DFT results

At the WC level, PbPd2Sc (Fm-3m) shows a density of electronic states g(E) within roughly 0.4 eV on either side of the Fermi level of 0.488 states/eV per atom.
At the r2SCAN meta-GGA level, MgSc2RuC (P4/mmm) shows a lattice parameter a of 4.620 Å and a c lattice constant of 3.914 Å.
At the vdW-DF level, AlCuMg2(11-20) (P63/mmc) (10.9-Å-thick slab) (remark: doubtful: it includes the strain energy of another functional's geometry) shows an E_surf of 0.83 J m⁻².
At the MACE-MPA-0 (machine-learned potential) level, ordered AgIn0.5Ga0.5Se0.5Te1.5 (P1) shows a shear modulus (VRH average) of 13.11 GPa, a Hill-averaged Young's modulus of 35.23 GPa, a maximum zone-centre vibrational frequency of the computational cell of 196.8 cm⁻¹, a mixing energy relative to Ag2Ga2SeTe3 and Ag2In2SeTe3 in the C2 structure of -0.546 meV per atom, a ν_VRH of 0.344 and a speed of sound (longitudinal, polycrystalline) of 3.130 km/s.
At the HSE06 hybrid DFT level, LiSrTeF (P4/nmm) shows a lattice parameter a of 4.309 Å, a c lattice constant of 9.537 Å, a density of 4.522 g/cm³, a mean nearest-neighbour distance of 2.641 Å and a mean separation ⟨d⟩ between lithium and its 8 closest neighbors of 2.901 Å.
According to PBEsol+DMFT, a neutral Y vacancy in Y2TaNbSi2 (P-4m2) (24-atom cell) has a largest local d moment surviving at long times in the paramagnet of 0.095 Bohr magnetons and a max. d-shell μ_inst of 1.711 Bohr magnetons.
According to DFT (PBEsol), the (110) surface of Ti2Nb2CN3 (P4mm) (10.8 Å film) has an E_surf of 1.43 J m⁻².
According to DFT (PBEsol), IrSbP(010) (P21/c) (12.3-Å-thick slab) has an E_surf of 1.53 J m⁻².
According to DFT (PBEsol), FeCoPd2 (I4/mmm) has a B0 of 205 GPa.
According to r²SCAN+rVV10, Ni4La2GeSb3 (P-4m2) has a density of electronic states g(E) within roughly 0.4 eV on either side of the Fermi level of 0.508 states/eV per atom.
At the r2SCAN meta-GGA level, a neutral vacancy on the Cu sublattice (site 2 of 3) in Cu4Sr2GeP3 (P-4m2) (40-site supercell, all Δμ = 0 relative to the elemental phases) shows a ΔEf of 0.80 eV.
At the DFT (PBEsol) level, PbGeGa2F10 (C2) shows a density of 4.891 g/cm³, a mean nearest-neighbour distance of 1.957 Å, a lattice parameter a of 8.632 Å, a unit cell dimension b of 6.735 Å, a c lattice constant of 7.637 Å and a lattice angle β of the conventional cell of 111.3 deg.
According to BEEF-vdW, a P-on-S substitution (next to 1 Ti and 2 Zr) in a sheet of ordered Zr0.75Ti0.25S2 (1 of 24 replaced) (remark: doubtful: it includes the strain energy of another functional's geometry) has a substitution energy of 2.58 eV.
At the HISS level, Ga2Cu2LaMg(10-10) (P-3m1) (11.0-Å-thick slab) shows a density of electronic states g(E) within roughly 0.2 eV on either side of the Fermi level of 0.470 states/eV per atom.
According to rVV10, a neutral W-on-Te antisite defect (site 2 of 2) in MoW2Se2Te4 (P-6m2) (36-atom supercell) (remark: doubtful) has a total spin magnetic moment of the cell of 0.458 Bohr magnetons and a largest local spin magnetic moment μ_spin of 0.089 Bohr magnetons.
According to HSE06 hybrid DFT, Ga2Cu3Au6(100) (P-1) (4.6-Å-thick slab) (remark: doubtful) has an electron work function of 4.65 eV.
At the DFT (PBEsol) level, Al2InAs3(100) (Pmn21) (12.3-Å-thick slab) shows an ionization energy of 5.21 eV.
According to r2SCAN meta-GGA, AlZnCoRh(110) (F-43m) (8.2-Å-thick slab) has a magnetic moment per atom of 0.32 μB/atom.
According to DFT (PBEsol), Zn3Ag2Au6(100) (C2/m) (9.2-Å-thick slab) (remark: doubtful) has a density of electronic states g(E) within roughly 0.2 eV on either side of the Fermi level of 0.352 states/eV per atom.
According to DFT-LDA, ilmenite-type ZnSiO3(11-20) (7.1-Å-thick slab) has a CBM depth below vacuum of 4.42 eV.
According to TM, a 2D slab of ordered Sn0.625Ge0.375O (Pmm2) (number of layers: 1) (remark: doubtful) has an ionization energy of 4.77 eV.
According to r2SCAN meta-GGA, Ni2PdCo3 (P3m1) has a formation energy per atom of 0.07 eV per atom.
At the r2SCAN meta-GGA level, SnCuScSe2Te(110) (Cmcm) (11.3-Å-thick slab) shows an ionization energy of 5.25 eV.
According to PET-MAD-S 1.6 (machine-learned potential), an Al-on-Si substitution (9-fold site) in Ni2PdSi4 (R-3m) (1 of 16 replaced) has a substitution energy of -0.49 eV.
According to PET-OMAD-S (machine-learned potential), a neutral Ag-on-Zr antisite defect in Ag2Pd5Zr (I4/mmm) (32-site supercell, all Δμ = 0 relative to the elemental phases) has a ΔEf of 3.51 eV.
At the DFT (PBEsol) level, PdRh2Mg6(0001) (P-3m1) (16.9-Å-thick slab) shows an electron work function of 3.20 eV.
According to MACE-MPA-0 (machine-learned potential), Cu2NiCo(11-20) (P-6m2) (3.7-Å-thick slab) has an E_surf of 1.92 J m⁻².
According to DFT-LDA, Al3B3N3Sb2P (P31m) (remark: doubtful: it includes the strain energy of another functional's geometry) has a mixing energy relative to AlBNP and AlBNSb in the P3m1 structure of -5.049 meV per atom.
According to optB86b-vdW, GeBi2S4 (R-3m) has a theoretical minimum direct band gap of 0.769 eV.
At the DFT (PBEsol) level, Rh2Cr (I4/mmm) shows a C13 of 198.4 GPa, a C33 of 454.8 GPa, a C44 of 177.0 GPa, a ν_VRH of 0.275, a speed of sound (longitudinal, polycrystalline) of 6.628 km/s and a vt (polycrystal) of 3.693 km/s.
According to DSH, a Pb-on-Ag substitution (site 1 of 3) in ordered Ag3Ta0.5Nb0.5Te4 (P-4m2) (1 of 12 replaced) has a total spin magnetic moment of the cell of 1 Bohr magnetons and a largest local spin magnetic moment μ_spin of 0.419 Bohr magnetons.
At the MACE-MPA-0 (machine-learned potential) level, In2PdLa3Mg3(10-10) (P-62m) (19.8-Å-thick slab) shows an E_surf of 0.78 J m⁻².